Computed values

With r²SCAN, we obtain for BNbNi (space group Cmcm) an Im ε_inter at ħω = 0.5 eV of 44, an Im ε_inter at ħω = 0.75 eV of 40, an Im ε_inter at ħω = 1 eV of 38, an Im ε_inter at ħω = 1.25 eV of 37, an Im ε_inter at ħω = 1.5 eV of 32 and an Im ε_inter at ħω = 2 eV of 26. With r²SCAN, we obtain for Ca4Pd3 (space group R-3m) an Im ε_inter at ħω = 3 eV of 5.3 and an Im ε_inter at ħω = 5 eV of 4.0. With r²SCAN, we obtain for O6Pb2PtSr (space group P21/c) an Im ε_inter at ħω = 0.5 eV of 24, an Im ε_inter at ħω = 0.75 eV of 6.0, an Im ε_inter at ħω = 1 eV of 3.0, an Im ε_inter at ħω = 1.25 eV of 4.7, an Im ε_inter at ħω = 1.5 eV of 5.6 and an Im ε_inter at ħω = 2 eV of 2.0. With r²SCAN, we obtain for AgAl4Ge2La (space group R-3m) an Im ε_inter at ħω = 0.5 eV of 27, an Im ε_inter at ħω = 0.75 eV of 17, an Im ε_inter at ħω = 1 eV of 18, an Im ε_inter at ħω = 1.25 eV of 16, an Im ε_inter at ħω = 1.5 eV of 16 and an Im ε_inter at ħω = 2 eV of 23. With r²SCAN, we obtain for H4LuNi (space group Cmcm) an Im ε_inter at ħω = 3 eV of 6.4 and an Im ε_inter at ħω = 5 eV of 4.8. With r²SCAN, we obtain for Ba2ZnSi (space group P21/m) an Im ε_inter at ħω = 0.5 eV of 24, an Im ε_inter at ħω = 0.75 eV of 16, an Im ε_inter at ħω = 1 eV of 12, an Im ε_inter at ħω = 1.25 eV of 17, an Im ε_inter at ħω = 1.5 eV of 15 and an Im ε_inter at ħω = 2 eV of 11. Calculations on Ni3RuSi4 (space group Pm) with r²SCAN yield an Im ε_inter at ħω = 0.5 eV of 16, an Im ε_inter at ħω = 0.75 eV of 16, an Im ε_inter at ħω = 1 eV of 22, an Im ε_inter at ħω = 1.25 eV of 21, an Im ε_inter at ħω = 1.5 eV of 16 and an Im ε_inter at ħω = 2 eV of 18. Calculations on Ca2AuN (space group Cmcm) with r²SCAN yield an Im ε_inter at ħω = 0.5 eV of 1.9, an Im ε_inter at ħω = 0.75 eV of 0.83, an Im ε_inter at ħω = 1 eV of 3.1, an Im ε_inter at ħω = 1.25 eV of 6.6, an Im ε_inter at ħω = 1.5 eV of 9.9 and an Im ε_inter at ħω = 2 eV of 18. With r²SCAN, we obtain for YRh2Ge2 (space group I4/mmm) an Im ε_inter at ħω = 3 eV of 9.4 and an Im ε_inter at ħω = 5 eV of 8.7. Calculations on BaGaPt2 (space group Pmmn) with r²SCAN yield an Im ε_inter at ħω = 3 eV of 8.5 and an Im ε_inter at ħω = 5 eV of 5.1. With r²SCAN, we obtain for Ti3BBi (space group P63/mmc) an Im ε_inter at ħω = 0.5 eV of 74, an Im ε_inter at ħω = 0.75 eV of 46, an Im ε_inter at ħω = 1 eV of 44, an Im ε_inter at ħω = 1.25 eV of 37, an Im ε_inter at ħω = 1.5 eV of 21 and an Im ε_inter at ħω = 2 eV of 15. Calculations on Ti5Zn2Sn (space group I4/mmm) with r²SCAN yield an Im ε_inter at ħω = 3 eV of 14 and an Im ε_inter at ħω = 5 eV of 7.6. With r²SCAN, we obtain for Nb2Mn3Si (space group P63/mmc) an Im ε_inter at ħω = 0.5 eV of 87, an Im ε_inter at ħω = 0.75 eV of 65, an Im ε_inter at ħω = 1 eV of 59, an Im ε_inter at ħω = 1.25 eV of 47, an Im ε_inter at ħω = 1.5 eV of 35 and an Im ε_inter at ħω = 2 eV of 29. Calculations on MoNi2Pd (space group P4/mmm) with r²SCAN yield an Im ε_inter at ħω = 3 eV of 20 and an Im ε_inter at ħω = 5 eV of 7.2. With r²SCAN, we obtain for FeGaIr2 (space group P4/mmm) an Im ε_inter at ħω = 3 eV of 23 and an Im ε_inter at ħω = 5 eV of 8.6. With r²SCAN, we obtain for Cu4Sb (space group I4/m) an Im ε_inter at ħω = 3 eV of 11 and an Im ε_inter at ħω = 5 eV of 8.0. With r²SCAN, we obtain for Ga4PdSr2Zn3 (space group P-4m2) an Im ε_inter at ħω = 0.5 eV of 77, an Im ε_inter at ħω = 0.75 eV of 41, an Im ε_inter at ħω = 1 eV of 24, an Im ε_inter at ħω = 1.25 eV of 23, an Im ε_inter at ħω = 1.5 eV of 32 and an Im ε_inter at ħω = 2 eV of 13. Calculations on MoPt2Si3 (space group Pmc21) with r²SCAN yield an Im ε_inter at ħω = 3 eV of 16 and an Im ε_inter at ħω = 5 eV of 15. With r2SCAN+rVV10, we obtain for Ni5SiTe2 (space group I4/mmm) an Im ε_inter at ħω = 3 eV of 6.8 and an Im ε_inter at ħω = 5 eV of 6.9. With r²SCAN, we obtain for Ba2Rh2Sn (space group C2/c) an Im ε_inter at ħω = 0.5 eV of 26, an Im ε_inter at ħω = 0.75 eV of 23, an Im ε_inter at ħω = 1 eV of 26, an Im ε_inter at ħω = 1.25 eV of 24, an Im ε_inter at ħω = 1.5 eV of 23 and an Im ε_inter at ħω = 2 eV of 18. Calculations on InIrSr2 (space group Amm2) with r²SCAN yield an Im ε_inter at ħω = 3 eV of 8.0 and an Im ε_inter at ħω = 5 eV of 2.2. Calculations on TaNbB3 (space group Cmcm) with r²SCAN yield an Im ε_inter at ħω = 3 eV of 14 and an Im ε_inter at ħω = 5 eV of 11. With r²SCAN, we obtain for ScZrAl4 (space group F-43m) an Im ε_inter at ħω = 3 eV of 15 and an Im ε_inter at ħω = 5 eV of 9.4. Calculations on GeRh5Zn4 (space group P4/mmm) with r²SCAN yield an Im ε_inter at ħω = 0.5 eV of 65, an Im ε_inter at ħω = 0.75 eV of 36, an Im ε_inter at ħω = 1 eV of 20, an Im ε_inter at ħω = 1.25 eV of 16, an Im ε_inter at ħω = 1.5 eV of 17 and an Im ε_inter at ħω = 2 eV of 16. With r²SCAN, we obtain for ScZr8 (space group I4/mmm) an Im ε_inter at ħω = 3 eV of 16 and an Im ε_inter at ħω = 5 eV of 6.3. With r²SCAN, we obtain for HfZrIn (space group I4mm) an Im ε_inter at ħω = 3 eV of 16 and an Im ε_inter at ħω = 5 eV of 12. Calculations on BaPdIn5 (space group P4/mmm) with r²SCAN yield an Im ε_inter at ħω = 3 eV of 8.0 and an Im ε_inter at ħω = 5 eV of 4.2. With r²SCAN, we obtain for PdPtZnZr (space group I-4m2) an Im ε_inter at ħω = 3 eV of 15 and an Im ε_inter at ħω = 5 eV of 11. With r²SCAN, we obtain for GaRu4V3 (space group Pmmm) an Im ε_inter at ħω = 3 eV of 32 and an Im ε_inter at ħω = 5 eV of 12. Calculations on Pd7Si4Zr3 (space group C2/m) with r²SCAN yield an Im ε_inter at ħω = 3 eV of 14 and an Im ε_inter at ħω = 5 eV of 7.6. Calculations on BaBiRhSb (space group P4/nmm) with r2SCAN+rVV10 yield an Im ε_inter at ħω = 0.5 eV of 27, an Im ε_inter at ħω = 0.75 eV of 26, an Im ε_inter at ħω = 1 eV of 9.2, an Im ε_inter at ħω = 1.25 eV of 5.8, an Im ε_inter at ħω = 1.5 eV of 8.3 and an Im ε_inter at ħω = 2 eV of 7.8. With r²SCAN, we obtain for YPdGa (space group Pnma) an Im ε_inter at ħω = 3 eV of 8.3 and an Im ε_inter at ħω = 5 eV of 7.1.